First-principles data

We ran HSE on a calcium atom occupying a molybdenum lattice site in rhombohedral MoS2 and found that its (0/-1) thermodynamic transition level above the valence band edge is 0.04 eV, its (0/-1) thermodynamic transition level below the conduction band edge is 1.25 eV, its (-1/-2) thermodynamic transition level above the valence band edge is 0.64 eV and its (-1/-2) thermodynamic transition level below the conduction band edge is 0.65 eV. We ran PBE0-D3(BJ)//ωB97X-D3(BJ) on the gas-phase protolysis Cu(dmap)2 + HCOOH → Cu(HCOO)(dmap) + Hdmap (Hdmap: 1-dimethylamino-2-propanol, dmap: 1-dimethylamino-2-propoxide) (remark: the same calculation in ωB97M-V missed its lab check on transition metals' reaction enthalpies) and found that its ΔH of reaction at 298 K is 8.0 kJ mol⁻¹. When the reaction H2(g) + CH3* → H* + CH4(g) (exchange with a surface group; the molecule's H atom bonds to the surface group's C atom, and the rest of the molecule stays on the surface) at a surface Al atom on otherwise clean AlSb(110) surface (with an H-terminated Sb neighbour, 1.61 nm² supercell) is calculated with RPBE//r2SCAN+rVV10 (remark: not checked against measurements), the activation barrier from the adsorbed state is 1.36 eV, the transition-state energy relative to the separated reactants is 1.41 eV, the reverse reaction barrier relative to the adsorbed product state is 1.41 eV and the overall kinetic barrier for reaction and desorption (largest cumulative climb between any state and a later one) is 1.41 eV. When Na-doped monoclinic ZrO2 (P21/c) with Na on 6.25% of cation sites and charge-compensating vacancies on 4.69% of O sites (fully relaxed, single Zr30Na2O61 SQS) is calculated with r2SCAN+rVV10, the density is 5.531 g/cm³ and the effective polar-mode frequency is 344 cm⁻¹. We ran HSE on a carbon atom occupying a silicon lattice site in beta-Si3N4 (M_tot = 1 μ_B at q = -3, M_tot = 0 μ_B at q = -4) (remark: one charge is never the lowest (negative U); it has rearranged away from the named sites; the same atoms are lower as another defect; an unsure charge correction; such values missed their lab check) and found that its E(q = -3, Req of q = -4) − E(q = -3, Req of q = -3) is 2.22 eV, its HR factor, q = -3, starting at the q = -4 geometry is 50, its accepting-mode phonon energy ħΩ for charge state -3, along the -3/-4 configuration coordinate is 42 meV, its E(q = -4, Req of q = -3) − E(q = -4, Req of q = -4) is 1.71 eV, its HR factor, q = -4, starting at the q = -3 geometry is 30 and its accepting-mode phonon energy ħΩ for charge state -4, along the -3/-4 configuration coordinate is 53 meV. When antipolar orthorhombic (Pbca) Hf0.5Zr0.5O2 with Ca on 6.25% of the cation sites and compensating vacancies on 3.12% of the O sites (clamped to the polar phase's (111) plane at +2% biaxial strain, in its own lowest orientation, one quasi-random Hf15Zr15Ca2O62 cell) is calculated with r²SCAN (remark: not checked against measurements), the calculated band gap (counting any defect levels) is 4.18 eV. We ran HSE on N_O with added H near the a-Al2O3/a-In3GaZn2O8 interface (d_int = 2.4 Å (in a-In3GaZn2O8, from interface #1)) (remark: one site in one model; the glass itself may hold the carrier; the passivant doesn't stay bonded at the defect; includes a wider rearrangement of the stack; its depth differs with its charge; this method missed its lab check) and found that its ε(+5/0) − E_VBM, a-In3GaZn2O8 is 1.52 eV. We ran ωB97M-V/SMD//B3LYP-D4 on Si-Si bond cleavage in SiF3-Si(OH)3 (a cluster model of silicon) by OH⁻ in aqueous solution (3 extra explicit H2O, [etchant] = 1 M, associative pathway) (remark: this method missed its lab check; the change with temperature is unreliable) and found that its ΔG‡(80 °C, largest rise from reactants or any earlier minimum) is 87.6 kJ mol⁻¹ and its per-bond log10 TST rate (rate in s⁻¹) for 1 M etchant at T = 80 °C is -0.1. We ran r2SCAN+rVV10 on a polar o-phase (Pca21) Hf0.5Zr0.5O2 (111) layer between two grounded Rh (111) contacts (6 cation planes thick, ordered alloy, fcc Rh strained to fit the film, abrupt single-domain model, polarization counted from cubic fluorite, polarized from bottom to top, with one O vacancy just under cation plane 2 from the bottom (by its place in the cubic fluorite), on a site that is fourfold in the bulk, one per 45 Å², neutral cell) (remark: not checked against measurements; the defect may be spread over several sites) and found that its excess Bader electron count due to the defect, summed over the bottom electrode's own atoms is 0.77 and its electrons transferred from defect to top-electrode atoms (Bader) is 0.04. When AlH2I/Ni2Al3(10-11) (Al-terminated) is calculated with rev-vdW-DF2, the zero-point energy change on adsorption (ΔZPE) is 0.04 eV, the sum of net atomic Bader charges over the adsorbate is -1.16 e, the ΔΦ upon adsorption (1 adsorbate per 1.21 nm²) is 0.44 eV and the largest harmonic frequency of the adsorbed species is 1841 cm⁻¹. When layered hexagonal phase of GaN containing magnesium at 8.33% and zirconium at 8.33% of the cation sites, constrained to stay flat (lattice-matched in plane to wurtzite (0001), biaxially strained by 0%, one SQS supercell (Ga40Mg4Zr4N48)) is calculated with r2SCAN+rVV10, the effective coordination number of Ga is 3.1, the mean bond length around Ga is 1.861 Å, the effective coordination number of Mg is 3.5, the mean bond length around Mg is 1.990 Å, the effective coordination number of Zr is 3.9 and the mean bond length around Zr is 2.032 Å. We ran LAK on r2SCAN geometries on an O atom (neighbours Zn at 1.90 Å (which has 4 O), Zn at 1.95 Å (4 O), In at 2.08 Å (5 O), Zn at 2.15 Å (3 O); 3.63 Å from the defect) at an O vacancy with one H 4.3 Å away (charge +1; as H on metal; the missing O was bonded to 2 In and 1 Ga; the metals nearest to the vacant site are Ga at 1.9 Å, In at 2.4 Å, In at 2.9 Å, Zn at 3.3 Å and Zn at 4.0 Å) in low-density non-crystalline InGaZnO4 (mass density 4.75 g/cm³) (remark: such values missed their lab check; a learned potential made the glass; the sign means little, as η is near 1) and found that its oxygen-17 quadrupolar coupling C_Q is -2.11 MHz and its electric field gradient asymmetry parameter is 0.91. We ran HSE06 ΔSCF on r2SCAN+rVV10 geometries on a C atom (bonded to O and 2 C) of intact adsorbed acetone on bare anatase TiO2(101) (coverage 0.86 per nm²) (remark: less sure, as electrons probably drifted into a level that the hole pulls down) and found that its BE(C 1s) relative to E_vac of the surface prior to adsorption (single-line experimental calibration) is 294.15 eV. When P-substituted Si3Ge (P-4m2 host, 0.521% P occupancy of the Si sites, 1.9×10²⁰ dopants per cm³) (ordered alloy, periodic array of neutral dopants, site next to 4 Si, undoped r2SCAN lattice, site symmetry -42m, no SOC) is calculated with r²SCAN (remark: not checked against measurements; another form is close in energy, and other methods may prefer it; the sampled k-points may miss some valleys), the EF − EC (undoped host with the same number of electrons in jellium) is 0.225 eV. When gaseous Si(NMe2)(OMe)3 (name: (dimethylamino)trimethoxysilane) is calculated with binary-encounter-Bethe (BEB) theory on G0W0 levels//ωB97X-D3(BJ) (remark: not checked against measurements), the Maxwellian electron-impact ionization rate coefficient at Te = 2 eV is 5e-16 m³/s, the Maxwellian electron-impact ionization rate coefficient at Te = 3 eV is 4.2e-15 m³/s, the Maxwellian electron-impact ionization rate coefficient at Te = 5 eV is 2.9e-14 m³/s and the Maxwellian electron-impact ionization rate coefficient at Te = 10 eV is 1.6e-13 m³/s. We ran r²SCAN on a germanium–silicon defect pair (Ge_La–Si_La) in A-La2O3 (in the q = 0 charge state) and found that its Bader partial charge q on one oxygen atom lying 1.4 Å from the defect center is -1.53 e, its Bader partial charge q on one oxygen atom lying 2.0 Å from the defect center is -1.56 e, its average partial charge from Bader analysis of 2 oxygen atoms 2.4 Å away from the defect center is -1.36 e, its average partial charge from Bader analysis of 2 oxygen atoms 3.1 Å away from the defect center is -1.56 e, its average partial charge from Bader analysis of 2 lanthanum atoms 3.3 Å away from the defect center is 2.10 e and its average partial charge from Bader analysis of 2 oxygen atoms 3.5 Å away from the defect center is -1.40 e. When a 6-atom Sb cluster on 4H-SiC(0001), with one H on each top Si atom (lowest form found, unreacted with the surface) is calculated with rev-vdW-DF2 (remark: the same calculation in r2SCAN+rVV10 missed its lab check; rests on an intact structure that is metastable against reacting with the surface), the binding energy per atom relative to isolated adatoms (positive = bound) is 2.32 eV and the detachment energy of one atom to an isolated adatom is 2.86 eV. We ran RPBE on 2-atom Fe cluster on the Co(0001) surface (lowest-energy structure found, unreacted with the surface) (remark: the same calculation in r2SCAN+rVV10 missed its lab check) and found that its binding energy per atom relative to isolated adatoms (positive = bound) is 0.07 eV, its detachment energy of one atom to an isolated adatom is 0.14 eV, its ΔE per atom relative to bulk metal is 0.77 eV and its Eb = (E_slab + n E_atom − E_cluster/slab)/n is 3.50 eV. We ran HSE06+D3(BJ) on an O dangling bond (backed by one Si) near the interface of amorphous SiO2 on monolayer MoS2 (d_int = 1.1 Å (in a-SiO2, from interface #1)) (remark: one site in one model; a metastable level; this method missed its lab check) and found that its defect level (0/-1) above the valence band edge of monolayer MoS2 is 0.14 eV. When an arsenic–fluorine defect pair (As_N–F_N) in hexagonal GaN (M_tot = 1 μ_B at q = +1, M_tot = 0 μ_B at q = 0) is calculated with DD-r2SCAN (remark: one charge is never the lowest (negative U); such values missed their lab check), the E(q = +1, Req of q = 0) − E(q = +1, Req of q = +1) is 1.00 eV, the HR factor, q = +1, starting at the q = 0 geometry is 36, the accepting-mode phonon energy ħΩ for charge state +1, along the +1/0 configuration coordinate is 25 meV, the E(q = 0, Req of q = +1) − E(q = 0, Req of q = 0) is 1.09 eV, the HR factor, q = 0, starting at the q = +1 geometry is 31 and the accepting-mode phonon energy ħΩ for charge state 0, along the +1/0 configuration coordinate is 32 meV. When wz-GaN:Ca,Sn with 4.17% Ca and 4.17% Sn as percentages of all cation sites (fully relaxed, single Ga44Ca2Sn2N48 SQS) is calculated with HSE (remark: this method missed its lab check), the calculated band gap (counting any defect levels) is 2.90 eV. When an O atom (bonded to 1 Ga and 2 Zn at 1.80 to 1.96 Å) in a-Ga-Zn-O (cation ratio Ga:Zn = 1:2) (defect-free quenched configuration #3) is calculated with r²SCAN (remark: such values missed their lab check; a learned potential made the glass), the oxygen-17 quadrupolar coupling C_Q is 4.74 MHz and the electric field gradient asymmetry parameter is 0.44. We ran r²SCAN on Os on C's site in Ta2AlC (P63/mmc) (remark: not checked against measurements; the whole cell distorts, so it may depend on the cell's size) and found that its Os impurity formation energy, referenced to bulk Os and diamond is 6.02 eV. We ran optB88-vdW on rev-vdW-DF2 geometries on an ordered monolayer of the carboxylic acid C13H23F3O2 (R-COOH → RCOO* + ½ H2, R = 12,12,12-trifluorododecyl) on pristine Au(111) (packing density 3.43 molecules/nm², 1 per supercell) (remark: not checked against measurements; noisy by about 0.05 eV; without the herringbone reconstruction) and found that its substrate work function before coating is 5.48 eV. We ran ωB97M-V//ωB97X-D3(BJ) on gaseous Ti(CH3CH(CH2)O)(CH3CH(CH3)O)3 and found that its ground-state multiplicity is 2. When N on O's site near the interface of monoclinic HfO2(001) on amorphous SiO2 (at a depth of 0.5 Å inside the monoclinic HfO2, measured from interface 2, bonded to 2 Hf and 1 Si) is calculated with HSE (remark: one site in one model; involves a charge at which the stack's own anions bond to each other; this method missed its lab check), the thermodynamic transition level ε(+2/+1) referenced to the valence band maximum of monoclinic HfO2 is 0.95 eV, the E_CBM(monoclinic HfO2) − ε(+2/+1) is 4.73 eV, the ε(+2/+1) − E_VBM, a-SiO2 is 1.56 eV, the depth of the (+2/+1) defect level below the conduction band edge of amorphous SiO2 is 5.91 eV, the thermodynamic transition level ε(+1/0) referenced to the valence band maximum of monoclinic HfO2 is 1.04 eV and the E_CBM(monoclinic HfO2) − ε(+1/0) is 4.64 eV. When interstitial phosphorus diffusion in TaN (P-6m2) (stable configuration: substitutional P on the N sublattice plus the ejected N atom) is calculated with PBEsol on rescaled r2SCAN geometries (remark: not checked against measurements; the small cell strains the interstitial, raising its energy; the small cell strains the saddle, raising its energy; a lower path may have been missed), the migration energy Em within the (001) plane excluding ZPE is 3.46 eV and the activation energy for migration in the (001) plane including r2SCAN zero-point energy is 3.43 eV. We ran r2SCAN+rVV10//rev-vdW-DF2 on solid Ti(C12H14NO)2(NMe2)2 (C12H14NO has SMILES CC([O-])=CC(C)=Nc1ccc(C)cc1) (hypothetical molecular crystal built by substitution into the Hf analogue's structure, P21/c, 4 f.u. per primitive cell) (remark: the same calculation in rev-vdW-DF2 missed its lab check on differences between like compounds) and found that its static energy of sublimation ΔE_sub, phonons and molecular vibrations excluded is 166.8 kJ mol⁻¹ and its enthalpy of sublimation at 298 K, estimated as the static sublimation energy minus 2RT is 161.8 kJ mol⁻¹. We ran r2SCAN+rVV10 on a zero-bias junction of FE Hf0.5Zr0.5O2(001) (Pca2_1) with N-terminated TiN(111) on both sides (8 cation planes thick, ordered alloy, rock-salt TiN strained to fit the film, abrupt single-domain model, polarization counted from cubic fluorite, with 1/2 O added and 1/2 H added for each outermost cation at its top interface, polarized toward the top interface, planes counted from the interface that the polarization points away from) (remark: not checked against measurements; an electrode reconstructed) and found that its out-of-plane component of the cation–anion relative polar displacement for cation layer 2 is 0.29 Å, its out-of-plane component of the cation–anion relative polar displacement for cation layer 3 is 0.30 Å, its out-of-plane component of the cation–anion relative polar displacement for cation layer 4 is 0.30 Å, its out-of-plane component of the cation–anion relative polar displacement for cation layer 5 is 0.30 Å, its out-of-plane component of the cation–anion relative polar displacement for cation layer 6 is 0.30 Å and its out-of-plane component of the cation–anion relative polar displacement for cation layer 7 is 0.32 Å. We ran optB86b-vdW on r2SCAN geometries on Cd on Mo's site in Mo2C (Pbcn) (remark: not checked against measurements) and found that its solution energy of Cd relative to bulk Cd and bulk Mo is 2.83 eV. When cleavage through a sheet of Zn on Ir sites in the (111) plane of Ir (Fm-3m) (Zn coverage 3.91 atoms nm⁻² or 1 per 4 primitive 1×1 cells, no net cell charge, cleavage through a 2.22 Å interlayer gap) is calculated with RPBE on rescaled r2SCAN geometries (remark: not checked against measurements), the rigid ΔW_sep per Zn atom (doped minus pure crystal) is -0.22 eV, the ideal cleavage strength (rigid separation, estimated at the opening where the r2SCAN stress peaks) is 34.6 GPa and the relative change in maximum cleavage stress with respect to the pristine crystal, estimated at the separation where the r²SCAN traction peaks is -7.1 %. When interstitial Co in amorphous Sc2O3 (q = +3, EF = Eg/2 above the VBM, average of the lowest-energy sites of all cells) is calculated with r²SCAN (remark: not checked against measurements; a learned potential made the glass), the solution energy with respect to elemental bulk Co is 1.65 eV and the solution energy relative to a free Co atom is -2.98 eV.